When the band of the torsion of OH bonded to Hf (one mode per cell) at the reacting site before the step Hf-O-H* + InMe3 → Hf-O-InMe2* + CH4 (earlier: HfCl4 binds at O-H and loses Cl as HCl, then H2O replaces the grafted group's Cl with OH, releasing HCl (three times)) on hydroxylated α-cristobalite SiO2(101) (single silanols, 4.9 OH/nm²) (1.6 nm² cell) is calculated with PBEsol (remark: not checked against measurements; less sure, as it couples to atoms that were held), the infrared intensity (per cell, field normal to the surface) is 12 km/mol.

When the band of the bend of SiH bonded to three Si (2 modes per cell) beside the reacting site before the step Si2H6(g) → SiH3* + SiH3* (at two bonded surface atoms (bare Si and bare Ge)) on otherwise H-passivated (110) surface of Si (1.3 nm² cell) is calculated with PBEsol (remark: not checked against measurements), the infrared intensity (per cell, field normal to the surface) is 0.8 km/mol.

When the band of the C-H stretch of CH bonded to two C and Ru (8 modes per cell) at the reacting site after the step RuCp2 → C10H9Ru* + H* (RuCp2 dissociates at a C-H bond of a ring) on Ru(0001)-(2×2)-O (hcp hollow, 1/4 ML) (1.0 nm² cell) is calculated with r²SCAN+rVV10 (remark: not checked against measurements; the product may have lower forms), the infrared intensity (per cell, field normal to the surface) is 5.5 km/mol.

We ran r²SCAN+rVV10 on the band of the Si-N stretch of NH bonded to two Si (mixed with the Si-N stretch of NH2 bonded to Si; one mode per cell) at the reacting site after the step N-H* + Hf(NMe2)4 → N-Hf(NMe2)3* + HNMe2 on amorphous Si3N4 with 4.3 NH2 and 4.3 NH per nm² (1.2 nm² cell) (remark: not checked against measurements; one small patch, and a learned potential made the glass; the product may have lower forms) and found that its infrared intensity (per cell, field normal to the surface) is 3.0 km/mol.

We ran PBEsol on the band of the O-H stretch of hydrogen-bonded OH bonded to two Hf (the lower in wavenumber of 2 such; one mode per cell) at the reacting site after the step O-H* + MoO2Cl2 → O-MoO2Cl* + HCl on hydroxylated m-HfO2(001) (7.6 μ-OH per nm²) (1.1 nm² cell) (remark: not checked against measurements; the product may have lower forms; rough, from few k-points) and found that its infrared intensity (per cell, summed over both in-plane directions) is 3400 km/mol.

When the band of the antisymmetric C-H stretch of CH3 bonded to Al (4 modes per cell) at the reacting site before the step O-H* + O-AlMe2* → (O)2AlMe* + CH4 (earlier: AlMe3 monomer binds at O-H and loses Me as CH4) on amorphous InGaZnO4 surface carrying 6.9 × 10¹⁴ OH/cm² (1.2 nm² cell) is calculated with PBEsol (remark: not checked against measurements; one small patch, and a learned potential made the glass; rough, from few k-points), the infrared intensity (per cell, summed over both in-plane directions) is 73 km/mol.